First-principles data

Li$_{3}$BaTa$_{4}$O$_{12}$ in Im$\bar{3}$, no. 204, neutral Ta$_{Li}$, 40-atom simulation cell
functional: r²SCAN
density of states within about 0.4 eV of the Fermi level: 0.300 states/eV per atom